Simulation summary

formula & symmetry & case & theory & remark & result & experimental value \\
\hline
Al4ZrTiO10 & Amm2 & - & r2SCAN & - & electron effective mass 3.96 m₀ & - \\
Ga4AlSb2As3 & Imm2 & - & PET-MAD-S 1.6 (machine-learned potential) & - & E$_f$ -0.36 eV per atom & - \\
rhombohedral BiSc$_{2}$NaO$_{6}$ & No. 146 & - & PBEsol & - & mean atomic volume 12.7 Å3/atom & - \\
Zr2Ir & I4/mcm & - & vdW-DF2 & doubtful: it includes the strain energy of another functional's geometry & E$_f$ -0.67 eV per atom & - \\
Fe$_2$AlGe & Fmm2 & - & PET-OMat-S (machine-learned potential) & - & G$_{Hill}$ 93.02 GPa; VRH-averaged elastic modulus E 237.2 GPa; highest zone-center phonon frequency of the computed cell 365.8 cm-1; ΔE relative to the P4/mmm ordered structure (67% unlike pairs) -5.608 meV per atom; Poisson's ratio (Voigt–Reuss–Hill average) 0.275; longitudinal sound speed in the polycrystalline material 6.344 km/s & - \\
RbCoBiCl$_6$ & P312 & spins ferromagnetic & r2SCAN & - & E$_f$ -1.31 eV per atom & - \\
NbW & Amm2 & +1.6% uniaxial strain along [001] & optB88-vdW & - & electronic density of states near the Fermi level (within about 0.2 eV) 0.618 states/eV per atom & - \\
CuGe$_2$SSe$_2$ & Imm2 & - & PBEsol & - & electronic density of states near the Fermi level (within about 0.2 eV) 0.346 states/eV per atom & - \\
MoReS$_4$ & - & free-standing 2D crystal & PBEsol & - & electronic density of states near the Fermi level (within about 0.2 eV) 0.497 states/eV per atom & - \\
Al2SSe2 & I41md & -2.4% uniaxial strain along [110] & r2SCAN & - & mean atomic volume 27.2 Å3/atom & - \\
Y5AsSe4 & Immm & - & r2SCAN & - & E$_f$ -2.02 eV per atom & - \\
CoPSe & P2$_1$/c & +2.4% biaxial strain in the (100) plane, other dimensions held & PBEsol & doubtful: two programs disagree under PBEsol & strain energy per atom 19.58 meV per atom & - \\
HgMg2S2Te & P3m1 & - & revTPSS & - & E$_f$ -0.87 eV per atom & - \\
MoAsF$_6$ & R$\bar{3}$ & - & r2SCAN50 & - & magnetic moment 0.38 Bohr magnetons per atom & - \\
AgZn$_2$GaS$_2$Se$_2$ & Cm & - & HSE06 & - & mean atomic volume 22.5 Å3/atom & - \\
Ag$_5$Au$_3$ & P2/m & - & r2SCAN+rVV10 & - & E$_f$ -0.05 eV per atom & - \\
Ca$_5$BiPO$_2$ & Cm & - & PBEsol & - & E$_f$ -1.83 eV per atom & - \\
La$_3$Pt$_3$InGaSn & Pm & -4.5% biaxial strain in the (100) plane, other dimensions held & r2SCAN & - & mean nearest-neighbour distance 2.792 Å; d$_{min}$(In–first shell) 2.791 Å; d$_{max}$ from In to its first coordination shell 3.341 Å & - \\
CGe13Si2 & P3m1 & -1% biaxial strain in the (0001) plane & HSE06 & - & electronic density of states near the Fermi level (within about 0.4 eV) 0.037 states/eV per atom & - \\
PrNi5 & P6/mmm & +0.8% biaxial strain in the (0001) plane & PBEsol+SOC & - & theoretical E$_{gap}$ 0.00 eV & unstrained PrNi5 (hexagonal, P6/mmm): band gap = 0 eV (a metal, no gap) \\
Gd$_2$Ni$_8$GaGe & Immm & - & HSE06 & - & theoretical E$_{gap}$ 0.00 eV & - \\
MgNbFeAl & F$\bar{4}$3m & - & N12 & - & G$_{Hill}$ 52.61 GPa; VRH-averaged elastic modulus E 140.4 GPa; elastic modulus C$_{11}$ 189.5 GPa; elastic modulus C$_{12}$ 117.1 GPa; elastic modulus C$_{44}$ 67.60 GPa & - \\
InGa$_2$Sb$_3$As$_6$ & P3m1 & - & r2SCAN-L & - & theoretical E$_{gap}$ 0.00 eV & - \\
Ba2CaAs2 & Cmc21 & - & r2SCAN & - & E$_f$ -1.38 eV per atom & - \\